First-principles data

- trigonal Y₃Rh₂AuIn₃ [P31m]: HISS density of states within about 0.4 eV of the Fermi energy 0.496 states/eV per atom
- cubic MnAl (manganese aluminum) [Pm3̄m], manganese-site scandium, 1/16 substitution: r²SCAN density of states within about 0.4 eV of the Fermi energy 0.627 states/eV per atom, spin polarization around the Fermi energy -19.87 %, cell spin magnetic moment 41.79 μB, max. atomic spin moment ms 2.969 μB
- δ-tungsten mononitride, tungsten-site arsenic, 1/18 substitution: GGA-PBEsol density of states within about 0.4 eV of the Fermi energy 0.487 states/eV per atom
- K3WS4 [I-43m], neutral W vacancy, 32-atom cell: r2SCAN+SOC (remark: doubtful: the average over energy may be far from the value at the Fermi level itself, and can even change the other way) density of states within about 0.4 eV of the Fermi energy 0.412 states/eV per atom
- A15 trichromium silicide, silicon-site iron, dopant: Fe, 25%: HSE density of states within about 0.4 eV of the Fermi energy 0.441 states/eV per atom, spin polarization around the Fermi energy 6.43 %, cell spin magnetic moment 5.085 μB, max. atomic spin moment ms 3.147 μB
- Fe2TlSnO6 [R3], Ru substituting for Fe (site 2 of 2), 1 in 8: r2SCAN+rVV10 (remark: doubtful) density of states within about 0.4 eV of the Fermi energy 0.354 states/eV per atom, spin polarization around the Fermi energy -8.33 %, cell spin magnetic moment 4.54 μB, max. atomic spin moment ms 3.874 μB
- hexagonal ordered BaZnSi₀.₅Sn₀.₅ [P6̄m2], barium-site potassium, 1/8 substitution: HISS density of states within about 0.4 eV of the Fermi energy 0.182 states/eV per atom
- monoclinic Nb₂S [C2/m]: GGA-PBEsol density of states within about 0.4 eV of the Fermi energy 0.591 states/eV per atom
- PtCuAl6 [P4/mmm]: DFT-LDA density of states within about 0.4 eV of the Fermi energy 0.357 states/eV per atom
- trigonal PdTe₂ (palladium ditelluride) [P3̄m1], palladium-site iridium, dopant: Ir, 16.7%: GGA-PBEsol density of states within about 0.4 eV of the Fermi energy 0.441 states/eV per atom
- tetragonal ordered Ba₀.₅Ca₀.₅Au [P4/mmm]: r2SCAN+SOC density of states within about 0.4 eV of the Fermi energy 0.641 states/eV per atom
- Cr2InS4 [I41/amd], Sn substituting for Cr, 1 in 8: GGA-PBEsol density of states within about 0.4 eV of the Fermi energy 0.404 states/eV per atom, spin polarization around the Fermi energy 4.30 %, cell spin magnetic moment 20.17 μB, max. atomic spin moment ms 2.864 μB